Computed values

Q: What does r²SCAN+rVV10 give for the etch step (*O)3SiCl + HF(g) → (*O)2SiClF + *OH (HF breaking the Si-O back bond) on α-cristobalite SiO2(101) with 4.9 single silanols per nm² (1.63 nm² cell) (remark: this method missed its lab check on barriers)?
A: The activation barrier (from the adsorbed state) is 1.58 eV, the transition-state energy (relative to the separated reactants) is 0.92 eV and the reverse barrier is 0.40 eV.

Task: estimate the r²SCAN+rVV10 result for the etch step (*Si)3Si• + HBr(g) → (*Si)3SiBr + H(g) (the dangling bond taking Br from HBr) on Si(111), with one F on each top Si atom (1.15 nm² cell) (remark: this method missed its lab check on barriers; semilocal DFT tends to lower or remove radicals' barriers).
Answer: activation barrier (from the adsorbed state) 0.57 eV, transition-state energy (relative to the separated reactants) 0.30 eV, reverse barrier (from the adsorbed products) 0.04 eV and overall barrier (largest rise from any state to a later one, desorption included) 0.57 eV